Mo2NbSe2Te4 [No. 156], under biaxial strain of -4.5% in the (0001) plane | r2SCAN+rVV10 | DOS near EF (about ±0.2 eV): 0.431 states/eV per atom | total energy per atom referenced to zero strain: 55.54 meV/atom | average in-plane stress (σxx + σyy)/2 (tensile > 0): -8.550 GPa
CuIrLaZn [No. 160], same cell size and shape as SrIrCuZn | PBEsol+U | DOS near EF (about ±0.2 eV): 0.507 states/eV per atom | average electron speed at the Fermi level: 4.220 10⁵ m/s
CMo2Si [No. 31] | optB88-vdW | DOS near EF (about ±0.2 eV): 0.590 states/eV per atom
NbRh [No. 11] | SCAN+rVV10 | DOS near EF (about ±0.2 eV): 0.659 states/eV per atom | average electron speed at the Fermi level: 4.905 10⁵ m/s